Calculated properties

When Ge_Nb in fergusonite lutetium orthoniobate in C2/c is calculated with the study of a defect (r2SCAN, along one configuration coordinate), the defect luminescence FWHM at 300 K is 0.69 eV and the Huang–Rhys parameter S of the defect center is 30.3.

When the mercury zinc tantalum selenide Hg24Zn7TaSe32 in I-42m is calculated with r2SCAN+rVV10, the mean atomic volume is 27 Å^3/atom.

When the (011) scandium digermanate surface in P21/c is calculated with r2SCAN, the surface energy per unit area is 1.0 J/m2.

We ran RPBE on the (100) surface of BaMg4Pd2 intermetallic in P42/mnm and found that its H adsorption energy (RPBE) is -0.14 eV, its DFT-RPBE CO adsorption energy is -0.659 eV and its H adsorption energy minus CO adsorption energy (RPBE) is 0.52 eV.

We ran r2SCAN+rVV10 on the (001) surface of scheelite-type BaWO4 in I41/a and found that its ionization energy is 7.2 eV.

We ran r2SCAN on the (011) silver pyrotungstate surface in P-1 and found that its surface energy per unit area is 0.5 J/m2.

We ran HSE06 on nickel(II) stannate in R-3 and found that its heat of formation is -1.6 eV per atom.

When dolomite-type MgSnB2O6 is calculated with HSE06, the calculated smallest direct band-gap energy Eg,dir is 5.93 eV.